Computed values

We ran r2SCAN+rVV10 on HexSH adsorbed on amorphous SiO2 with 4.1 Si-CH3 per nm² (coverage 0.69 per nm², intact) (remark: one small patch, and a learned potential made the glass) and found that its slab deformation energy is 0.03 eV, its energy cost of distorting the adsorbate from its free geometry to its adsorbed geometry is 0.03 eV, its interaction energy (E_int) of the distorted fragments, adsorbate and surface is -0.68 eV and its nonlocal vdW term of the adsorption energy is -0.53 eV.